Computed values

crystal & case & functional & Ge 4s share of the extra electron's orbital in the fragmented anion [%] & F 2p share of the extra electron's orbital in the fragmented anion [%] & Ge 4p share of the extra electron's orbital in the fragmented anion [%] & share of the extra electron's orbital in the fragmented anion that lies outside the free atoms' occupied shells [%] & root-mean-square radius of the extra electron's orbital in the fragmented anion [Å] \\
\hline
gaseous GeF4(thf) & name: tetrafluoro(tetrahydrofuran)germanium & ωB97M-V//ωB97X-D3(BJ) & 38 & 35 & 20 & 5 & 1.7 \\